Compound, System, Functional, Remark, Isotropic ⁷³Ge hyperfine coupling a [MHz], Axial ⁷³Ge hyperfine coupling b (A∥ = a + 2b) [MHz]
zincblende Si0.5Ge0.5, "substitutional N impurity at the Si site (N_Si), an ordered alloy, charge 0, spin 1/2, about Td symmetry, nucleus: Ge with 4 Si at 2.40 Å, 5.71 Å from the atom with the most spin, mean of 12 alike", DD-PBE0 on HSE06 geometries, the isotropic part lacks core polarization, -1.47, -0.01